First-principles data

formula & system & theory & remark & coverage-induced shift of the transition-state energy from its clean-surface value, both relative to the gas phase [eV] \\
\hline
decomposition of *Ir(CH$_2$CHCH$_2$)$_3$ to *Ir(CH$_2$CHCH$_2$)$_2$ and *CH$_2$CHCH$_2$ on CH$_3$C-modified Ir(111) (CH$_3$C coverage 3.7 nm⁻²) & A = 1.61 nm² & r²SCAN+rVV10//rev-vdW-DF2 & the same calculation in rev-vdW-DF2 missed its lab check on clean surfaces' barriers; it binds differently on the clean surface; the clean surface's cell may differ in width; the clean surface's value is doubtful & 1.77 \\
reaction Ru(C2H5)Cp(CO)2* → Ru(C2H5)Cp(CO)* + CO* on Ru(10-15) precovered with 8.9 CO per nm² & A = 1.69 nm² & optB88-vdW//rev-vdW-DF2 & the same calculation in rev-vdW-DF2 missed its lab check on clean surfaces' barriers; it binds differently on the clean surface & 1.71 \\
H$_2$O$_2$* → OOH* + H* on Cp-precovered Rh(111) (1.9 Cp/nm²) & A = 1.57 nm² & rev-vdW-DF2 & this method missed its lab check on clean surfaces' barriers; a reactant or product has no intact minimum; the clean surface's value is doubtful; the clean surface's cell may differ in width; further bonds break past the saddle & 0.03 \\
the reaction NbBr5* → NbBr4* + Br* on Si-terminated NbSi2(10-12) precovered with 13.7 Si per nm² & 1.53 nm² cell & RPBE//rev-vdW-DF2 & the layer has a lower arrangement that the search missed; the barrier may be too high, as the path starts above the reactants' lowest state; the surface itself rearranges; the clean surface was searched harder than the layer & 1.22 \\
HCOOH* → HCOO* + H* on Mo(321) precovered with 3.0 (CH$_3$)$_3$CN/nm² & A = 1.67 nm² & optB88-vdW//rev-vdW-DF2 & the same calculation in rev-vdW-DF2 missed its lab check on clean surfaces' barriers; the layer has a lower arrangement that the search missed; counts from the reactant's rearranged layer; the search may have missed a lower arrangement of the layer; the clean surface's cell may differ in width & 0.20 \\
the reaction SiCl4* → SiCl3* + Cl* on Co/Si-terminated CoSi(100) precovered with 6.8 Cl per nm² & 1.17 nm² cell & optB88-vdW//rev-vdW-DF2 & the same calculation in rev-vdW-DF2 missed its lab check on clean surfaces' barriers; the surface itself rearranges; the layer rearranges into a higher form than its reference, and a lower one may exist; DFT didn't follow the whole path; it binds differently on the clean surface & 1.49 \\
HI* → H* + I* on Si-terminated tetragonal WSi$_2$(112) with 14.5 preadsorbed O atoms per nm² & A = 1.24 nm² & r²SCAN+rVV10//rev-vdW-DF2 & the same calculation in rev-vdW-DF2 missed its lab check on clean surfaces' barriers; the layer has a lower arrangement that the search missed; the barrier may be too high, as the path starts above the reactants' lowest state; the surface itself rearranges; the layer rearranges into a higher form than its reference, and a lower one may exist; may include a further rebuilding of the surface; the clean surface's value is doubtful & 2.05 \\
dissociation of SiHCl$_3$* into SiCl$_3$* and H* on the Si-terminated C54 TiSi$_2$(111) surface precovered with 5.9 I atoms/nm² & A = 1.36 nm² & rev-vdW-DF2 & this method missed its lab check on clean surfaces' barriers; the layer has a lower arrangement that the search missed; the barrier may be too high, as the path starts above the reactants' lowest state; the surface itself rearranges; the layer rearranges into a higher form than its reference, and a lower one may exist; the clean surface's value is doubtful & 1.42 \\
the reaction cyclo[C(CHCH2)CHCHCHCH]* → cyclo[C(CCH2)CHCHCHCH]* + H* on Ru/Si-terminated CsCl-type RuSi(110) precovered with 14.4 Si per nm² & 0.97 nm² cell & rev-vdW-DF2 & this method missed its lab check on clean surfaces' barriers; the barrier may be too high, as the path starts above the reactants' lowest state; the surface itself rearranges; the layer rearranges into a higher form than its reference, and a lower one may exist & 0.62 \\
reaction Si2Cl6* → 2 SiCl3* on Si-terminated CoSi2(111) precovered with 2.7 (EtCp) per nm² & A = 1.49 nm² & RPBE//rev-vdW-DF2 & only an estimate, as no saddle converged; the clean surface's cell may differ in width; the clean surface's value is doubtful; it binds differently on the clean surface & 0.29 \\
the reaction Pt(CH3)3(Cp)* → Pt(CH3)2(Cp)* + CH3* on Si-terminated PtSi(011) (axes b < a < c) precovered with 3.8 CH3 per nm² & 1.58 nm² cell & r²SCAN+rVV10//rev-vdW-DF2 & the same calculation in rev-vdW-DF2 missed its lab check on clean surfaces' barriers; the saddle is mainly another motion than the bond's breaking; it binds differently on the clean surface & -0.32 \\
reaction H2* → 2 H* on Ni/Si-terminated NiSi(111) precovered with 1.9 (EtCp) per nm² & A = 1.54 nm² & r²SCAN+rVV10//rev-vdW-DF2 & the same calculation in rev-vdW-DF2 missed its lab check on clean surfaces' barriers; the clean surface's cell may differ in width; it binds differently on the clean surface & 0.09 \\
the reaction Al(N(CH3)2)3* → Al(N(CH3)2)2* + N(CH3)2* on Al/Ni-terminated NiAl(110) precovered with 3.0 (Cp) per nm² & 1.64 nm² cell & RPBE//rev-vdW-DF2 & the layer rearranges into a higher form than its reference, and a lower one may exist; it binds differently on the clean surface & 2.47 \\
reaction Ru(acac)3* + H* → Ru(acac)2* + Hacac* on Al-terminated RuAl(100) precovered with 11.2 H per nm² & 1.61 nm² cell, Hacac: acetylacetone (enol), acac: acetylacetonate & r²SCAN+rVV10//rev-vdW-DF2 & the same calculation in rev-vdW-DF2 missed its lab check on clean surfaces' barriers; the barrier may be far too high, as the path may not begin at the reactant's lowest pose; a lower path, on which other bonds change too, may exist; the clean surface's value is doubtful; only an estimate, as no saddle converged; the clean surface's cell may differ in width; it binds differently on the clean surface & 0.90 \\
reaction MoH2Cp2* + H* → MoHCp2* + H2* on Si-terminated tetragonal MoSi2(112) precovered with 7.3 H per nm² & A = 1.65 nm² & rev-vdW-DF2 & this method missed its lab check on clean surfaces' barriers; the clean surface's value is doubtful; the clean surface's cell may differ in width & 0.27 \\
reaction Si2Cl6* → 2 SiCl3* on Si-terminated IrSi(011) (axes b < a < c) precovered with 7.6 Cl per nm² & A = 1.57 nm² & rev-vdW-DF2 & this method missed its lab check on clean surfaces' barriers; the layer rearranges into a higher form than its reference, and a lower one may exist; only an estimate, as no saddle converged; the clean surface's value is doubtful; it binds differently on the clean surface & 2.69 \\